Simulation summary

HSE12 gives delta-AuSn [P63/mmc] (+0.5% uniaxial strain along [0001]) a calculated electronic band gap of 0.0 eV. As measured, unstrained AuSn (B8_1, P63/mmc) has a band gap of 0 eV (a metal, no gap). HISS gives SiC [P3m1, No. 156] (-1.5% uniaxial strain along [11-20]) a calculated electronic band gap of 3.0 eV. Experiment gives unstrained SiC (phase not stated) a band gap of 2.9 eV. hybrid DFT (HSE06) predicts that Ru2Si3 [P63/mmc] has a calculated electronic band gap of 0.0 eV. Measurements on Ru2Si3 (orthorhombic, Pbcn) find a band gap of 1.08 eV (resistivity vs temperature). DFT (r2SCAN) gives intermetallic RuIn₃ [P4₂/mnm, No. 136] (+2.4% uniaxial strain along [110]) (remark: without LO-TO splitting) a maximum zone-center phonon frequency (no LO-TO splitting) of 244 cm⁻¹. HISS predicts that intermetallic TaAuPtPd [I4̄m2, No. 119] has a density of states within about 0.2 eV of the Fermi energy of 0.574 states/eV per atom and a ⟨v_F⟩ of 3.315 10⁵ m/s. DFT (PBEsol) gives intermetallic Zr₂AgGa [P4/mmm, No. 123] (remark: without LO-TO splitting) a maximum zone-center phonon frequency (no LO-TO splitting) of 217 cm⁻¹. DFT (PBEsol) predicts that CdCN₂ [R3̄m, No. 166] (+0.75% uniaxial strain along [1-100]) has a softest optical mode frequency at q = 0 (negative if unstable) of 189.5 cm⁻¹, a κ_l,avg (300 K) of 6.078 W/(m K), a κ_lat ⊥ c at 300 K of 5.425 W/(m K) and an orientation-averaged phonon thermal conductivity at 300 K for isotopically pure material of 6.123 W/(m K). SevenNet-l3i5 (machine-learned potential) predicts that potassium bismuth fluoride (KBiF₄) [I4₁/amd, No. 141] has a G_H of 22.91 GPa, a VRH Young's modulus of 60.51 GPa, a C11 of 83.13 GPa, a C12 of 40.09 GPa, a C13 of 38.79 GPa and a C33 of 108.4 GPa.